Within binary-encounter-Bethe (BEB) theory on Hartree-Fock orbitals with an ωB97M-V threshold, gaseous BiCl2 (name: bismuth dichloride) (remark: not checked against measurements) is found to have a total electron-impact ionization cross section at 10 eV of 0.235 Å², a total electron-impact ionization cross section at 12 eV of 0.564 Å², a total electron-impact ionization cross section at 15 eV of 2.21 Å², a total electron-impact ionization cross section at 20 eV of 5.00 Å², a total electron-impact ionization cross section at 30 eV of 8.35 Å² and a total electron-impact ionization cross section at 50 eV of 10.7 Å².
Within binary-encounter-Bethe (BEB) theory on Hartree-Fock orbitals with an ωB97M-V threshold, gaseous YO(OH) (name: hydroxooxoyttrium) (remark: not checked against measurements; Hartree-Fock's electronic state may differ from DFT's) is found to have a total electron-impact ionization cross section at 10 eV of 0.394 Å², a total electron-impact ionization cross section at 12 eV of 1.13 Å², a total electron-impact ionization cross section at 15 eV of 2.45 Å², a total electron-impact ionization cross section at 20 eV of 4.27 Å², a total electron-impact ionization cross section at 30 eV of 6.50 Å² and a total electron-impact ionization cross section at 50 eV of 8.46 Å².